Calculated properties

1. ScNa3Cl6 [P21/c], In_Sc defect, 1 in 4: r²SCANh theoretical widest gap near the Fermi level 5.237 eV, theoretical gap between filled and empty levels 5.237 eV
2. SnGeSeTe [R3m], (11-20) surface, 4.2 Å film: PET-MAD-S 1.6 (machine-learned potential) surface energy 0.21 J/m²
3. (1 1 0) rutile magnesium fluoride surface [P42/mnm], 13.1 Å film: PBEsol electron affinity 3.01 eV
4. alpha-lead(II) oxide [P4/nmm], isolated sheet, 1 layer: HSE06@PBE ionization potential 5.45 eV
5. TaMoCN [P-6m2], neutral C vacancy, 32-atom cell: PBEsol density of states within about 0.4 eV of the Fermi level 0.419 states/eV per atom
6. rock-salt magnesium selenide: PBE formation energy -1.24 eV per atom [lab value: formation enthalpy -272 kJ/mol (NaCl type (B1), 298 K)]
7. TaGe2 [P6222], (0001) surface, 6.8 Å film: PBE work function 4.33 eV
8. LiC [Immm], Mg substituting for Li, under -1.5% of biaxial strain in the (100) plane, 12.5% Mg: PBE lattice constant a 3.601 Å, lattice constant b 4.757 Å, lattice constant c 5.286 Å, mean distance from the doped site to its 2 nearest neighbours 2.169 Å, change in volume per atom -1.836 %
9. Ni [Fm-3m], (001) surface, 8.7 Å film: PBEsol (remark: doubtful) net magnetic moment 0.67 μB per atom
10. BiSbSeTe2 [P2/m]: PET-OMAD-S+D3(BJ) (machine-learned potential) (remark: without LO-TO splitting) highest zone-center phonon frequency 165 cm⁻¹
11. (1 1 0) ZnMn surface [Pm-3m], 4.2 Å film: PET-OMat-S (machine-learned potential) surface energy 1.34 J/m²
12. zinc-blende InSb [F-43m], As substituting for Sb, 1 in 16: r2SCAN lattice constant a 6.530 Å, mean distance from the doped site to its 4 nearest neighbours 2.688 Å, change in volume per atom -1.214 %
13. (10-10) C14 Laves phase Au2K surface [P63/mmc], 15.0 Å film: PBE theoretical band gap 0.00 eV
14. In3PAs2 [Imm2]: GFN1-xTB (tight binding) volume 27.5 Å³ per atom
15. MoSiC2 [P3m1], Al substituting for Si (site 2 of 2), 1 in 8: revPBE density of states within about 0.4 eV of the Fermi level 0.422 states/eV per atom
16. HfZrS3Se [P3m1], neutral S vacancy (site 1 of 3), 24-atom cell: r²SCAN+D3(BJ) (remark: doubtful: the moment doesn't fit the electron count, so bands are partly filled on this k-mesh) net spin moment of the cell 1.597 μB, largest spin moment on one atom 0.241 μB